Computed values

| Crystal | Space group | Case | Method | Remark | Result |
|---|---|---|---|---|---|
| S at a subsurface interstitial site of Si-terminated tetragonal WSi₂(112) | - | energetically most favourable site 2.15–4.3 Å into the slab, at 1.2 S atoms per square nanometre | rev-vdW-DF2 | metastable, as a structure with a displaced host atom lies over 1 eV lower | max. host atom displacement 1.09 Å; E_strain(host) 4.76 eV |
| reaction Ti(C6H6)2* → Ti(cyclo[CCHCHCHCHCH])(C6H6)* + H* on Si-terminated C54-TiSi2(111) precovered with 1.7 C6H6 per nm² | - | slab cell with a surface area of 1.82 nm² | RPBE//rev-vdW-DF2 | the barrier may be too low, as DFT didn't follow the whole path; any barrier to entering the layer is left out | transition-state energy relative to the gas-phase reactant 1.32 eV |
| surface reaction Si₃H₈_ad → SiH₃SiHSiH₃_ad + H_ad on Si-terminated NbSi₂(101̄2) in the presence of 9.1 coadsorbed Cl per nm² | - | slab cell with a surface area of 1.53 nm² | harmonic transition-state theory on r²SCAN+rVV10//rev-vdW-DF2 | the same calculation in rev-vdW-DF2 missed its lab check on clean surfaces' barriers; the layer has a lower arrangement that the search missed; the barrier may be too high, as the path starts above the reactants' lowest state; the surface itself rearranges; the layer rearranges into a higher form than its reference, and a lower one may exist; the search may have missed a lower arrangement of the layer; may include a further rebuilding of the surface | log10 of the reactive uptake coefficient at 300 °C, excluding site blocking by the layer -19.8 |
| zincblende AlN with 8.33% of the anion sites occupied by As | - | variable-cell relaxation to zero stress, Al₄₈N₄₄As₄ supercell | HSE06 on r²SCAN+rVV10 geometries | not checked against measurements | relative energy (wurtzite phase = 0) 46.3 meV per formula unit |
| a-In–Ga–Zn–O with cation ratio In:Ga:Zn = 1:2:1 | - | O atom (bonded to 1 In, 1 Ga and 1 Zn; 3.31 Å from the defect) at interstitial H (charge -1; as a hydroxyl; nearest metals Ga at 2.3 Å, Ga at 2.4 Å, In at 2.5 Å, Ga at 2.6 Å and In at 2.9 Å) | HSE06 on r²SCAN geometries | such values missed their lab check; a learned potential made the glass; metals trap two of the electrons, and in HSE06 such forms are almost never as stable as charge +1; includes a lasting rearrangement of the glass | nuclear quadrupole coupling constant C_Q of ¹⁷O 5.12 MHz |
| cubic GaP | - | phosphorus-on-gallium antisite defect, total magnetization (μB): 1 for q = +1, 0 for q = 0 | DD-r²SCAN | one vibration describes it poorly; from an extrapolated curve; such values missed their lab check | Huang–Rhys S of the final charge state +1 after a vertical transition at the geometry of charge state 0 56 |
| NH3 adsorbed on Mo(110) precovered with 1.8 CH2CHCHCH2 per nm² | - | 1.12 nm² cell | r²SCAN+rVV10//rev-vdW-DF2 | the same calculation in rev-vdW-DF2 missed its lab check on clean surfaces; the layer has a lower arrangement that the search missed | ΔE_ads (negative for stable adsorption) -1.07 eV; adsorption energy difference from the bare surface (positive if weaker) 0.14 eV |
| one Re atom on substrate-free monolayer 1H-MoSe₂ with an isolated O_Se point defect in the top Se sublayer | - | - | RPBE on r²SCAN+rVV10 geometries | not checked against measurements; a trap on the path costs more to leave; leaving the opening costs more | penetration barrier from above, relative to the landing site 0.20 eV; through-sheet diffusion barrier from below, starting at the landing site 1.70 eV |
| Na/F co-doped BaTiO₃ perovskite (1 Na replacing Ba and 1 F replacing O per 8 f.u.) | - | most stable configuration found, fully relaxed, P1 symmetry, pseudocubic a ≤ b ≤ c, clamped single-domain values at 0 K | PBEsol | the same calculation in r2SCAN+rVV10 missed its lab check; a very soft mode makes the permittivity uncertain along one axis; functionals disagree over twofold along one direction; functionals give different space groups; the cell is polar, so this may be a frozen ferroelectric's response | isotropic average of the static dielectric tensor 240; static εr (E ∥ a) 640; b-axis static dielectric constant 50.2; c-axis static dielectric constant 33.5 |
| cubic In₂O₃ | - | indium-site iridium, charge +2, spin 1, on the In site with 6 O at a mean 2.18 Å, about Ci symmetry, nucleus: In with 6 O at 2.10 to 2.41 Å, 3.39 Å from the atom with the most spin, mean of 2 alike | HSE06 | - | e²Qq/h of ¹¹⁵In 226 MHz; EFG asymmetry parameter η 0.68; Voronoi spin population of the atom 0.009 electrons; spin-up minus spin-down s occupation in the atom's PAW sphere 0.003 electrons; p-orbital spin population in the atom's PAW sphere 0.005 electrons; d-projected spin magnetization within the atom's PAW sphere 0.003 electrons |
| 1T-HfS₂ | - | platinum in an interstitial position | r²SCAN+rVV10 with HSE06 band edges | a lower state may be missing; a further charge may be stable; a charge may not be stable | most positive stable charge 4 e |
| W | Pm3̄n | zirconium diffusion via vacancies, substitutional on the W site, paired with V_W | PBEsol on r²SCAN geometries | not checked against measurements | energy barrier for migration parallel to [100] 3.65 eV; upper-bound activation energy for migration in three dimensions 3.86 eV; energy of the highest solute–vacancy exchange transition state above the lowest-energy solute–vacancy pair 0.14 eV; vacancy–solute binding energy, positive for attraction 0.73 eV |